Calculated properties

We ran DD-PBE0 on HSE06 geometries on a vacancy–Cl defect pair (VSi–ClC) in 4H-carborundum (4H polytype, charge +1, spin 1, on the hexagonal site of Si and the quasi-cubic site of C, about Cs symmetry, nucleus: Si with 4 C at 1.82 to 1.91 Å, 4.52 Å from the atom with the most spin) (remark: the isotropic part lacks core polarization) and found that its isotropic HFCC of ²⁹Si is 9.41 MHz and its ²⁹Si anisotropic hyperfine parameter b (with A∥ = a + 2b) is -0.81 MHz.

We ran HSE06 on a substitutional Cd impurity (CdSi) in elemental silicon (Si) (charge 0, spin 1, about C3v symmetry, nucleus: Si with 4 Si at 2.36 Å, 5.84 Å from the atom with the most spin, mean of 6 alike) (remark: the ground state is unsure; the isotropic part lacks core polarization) and found that its isotropic HFCC of ²⁹Si is -3.02 MHz and its ²⁹Si anisotropic hyperfine parameter b (with A∥ = a + 2b) is -1.12 MHz.